DFT results

Q: What does PBE0-1/3 give for SiF$_4$ (I$\bar{4}$3m)?
A: The calculated band gap is 12.06 eV.

Task: estimate the r2SCAN result for Al$_3$BAs$_4$ (R3m).
Answer: lattice constant a 3.869 Å, lattice constant c 38.29 Å, density 3.928 g/cm³ and mean distance to the nearest neighbour 2.314 Å

Q: What does LAK give for B$_2$NP (P$\bar{4}$m2) (+1.6% biaxial strain in the (001) plane)?
A: The electron effective mass is 0.36 m_e.

Q: What does PBEsol give for LaAuAl (C2/m) (remark: without LO-TO splitting)?
A: The highest zone-center phonon is 293 cm-1.

Task: estimate the MACE-MPA-0 (machine-learned potential) result for KBa$_2$InBr$_6$ (R3) (remark: without LO-TO splitting).
Answer: highest zone-center phonon 124 cm-1

Task: estimate the r2SCAN result for ordered Cd$_{0.25}$Zn$_{0.75}$Se (R3m) (-2.4% biaxial strain in the (11-20) plane) (remark: without LO-TO splitting).
Answer: highest zone-center phonon 245 cm-1

Q: What does vdW-DF-C09 give for Al$_2$NP (R3m) (remark: without LO-TO splitting)?
A: The highest zone-center phonon is 632 cm-1.

Q: What does HSE06 give for GeSi4C (Cm)?
A: The formation energy is 0.21 eV/atom.

Task: estimate the rVV10 result for SnGe$_5$P$_6$ (Cm).
Answer: lowest optical phonon at the zone centre (negative if imaginary) 62.23 cm⁻¹

Q: What does r2SCAN give for TiWN2 (Pmm2)?
A: The shear modulus (Hill average) is 259.2 GPa, the Young's modulus (Hill average) is 622.9 GPa, the Poisson's ratio (Hill average) is 0.202, the longitudinal speed of sound in a polycrystal is 7.973 km/s, the transverse speed of sound in a polycrystal is 4.874 km/s and the elastic Debye temperature is 746.6 K.

Q: What does HSE06+BSE give for RbLiH$_2$Cl$_4$ (I422)?
A: The refractive index at 589 nm with excitons is 1.843.

Task: estimate the r2SCAN-L result for Ru$_3$CuSi$_2$ (P4/mmm).
Answer: density of states within about 0.2 eV of the Fermi level 0.777 states/eV per atom